compound	space group	case	theory	remark	result
MgZn6Ga2	Immm	-	DFT-r2SCAN	elastically unstable	C44 5.5 GPa; C55 9.2 GPa; C66 -2.3 GPa
MnTeS4	P2/m, No. 10	-	r2SCAN+rVV10	-	slope of ln(magnetic moment) vs. ln(volume) 0.28; bulk modulus B 26.6 GPa
ReClF3	P-1, No. 2	-	DFT-r2SCAN	-	r²SCAN bandgap excluding SOC 1.52 eV
La3CuAl4	Pmmn, No. 59	-	DFT-r2SCAN	-	hyperbolic bandwidth 0.00 eV; mean ε2 over 800–2500 nm (interband only, no Drude term) 39
RbAgZnCl4	P21/m	-	r2SCAN+rVV10	-	number of electrons in occupied 3p states per Cl atom 5.7; occupied Cl 3p band center relative to the valence band maximum -2.32 eV
CaIrGaSn	Amm2, No. 38	-	DFT-r2SCAN	-	number of electrons in occupied 5d states per Ir atom 8.3; occupied Ir 5d band center relative to the Fermi level -2.60 eV; number of electrons in occupied 4s states per Ga atom 1.3; occupied Ga 4s band center relative to the Fermi level -6.46 eV; number of electrons in occupied 4p states per Ga atom 2.3; occupied Ga 4p band center relative to the Fermi level -3.09 eV
CoNi2	Pnma	-	DFT-r2SCAN	-	spontaneous magnetization 1.22 T; spin polarization P at the Fermi energy -59 %
K3Ga2Sb2	Immm, No. 71	121Sb Mössbauer resonance	r2SCAN+rVV10	-	Sb isomer shift δ (vs. InSb) 0.54 mm/s; quadrupole coupling eQV_zz at the Sb site -6.74 mm/s; Vzz(Sb) 15.4 ×10²¹ V/m²; EFG asymmetry parameter η at the Sb site 0.51